DFT results

[DFT-r2SCAN] tetragonal La₃FeSb (P4mm, #99): computed band gap E_g = 0.00 eV